Simulation summary

crystal & symmetry & theory & computed band-gap energy [eV] \\
\hline
KBaBi$_{2}$CrTc$_{3}$O$_{12}$ & #146 & r2SCAN & 1.17 \\